Computed values

At the DFT-r2SCAN level, an O atom (bonded to 3 Ga; to 2 Ga and 1 Zn without the defect; 1.52 Å from the defect) at an O vacancy holding one H (charge +1; as H on metal; the missing O was bonded to 3 Ga; nearest metals Ga at 1.6 Å, Ga at 2.1 Å, Ga at 2.7 Å, Ga at 2.8 Å and In at 3.3 Å) in amorphous InGaZnO4 generated with a cooling rate of 3 K/ps (remark: not checked against measurements; a learned potential made the glass; includes a lasting rearrangement of the glass; without the cell's charged background, about 0.2 eV higher per unit of positive charge; with the core hole its sign may differ) shows a ΔEB(O 1s, initial state) with respect to the pristine-film O average of 0.51 eV and an initial-state contribution to the O 1s binding energy shift, referenced to the same atom with no defect present of 0.27 eV.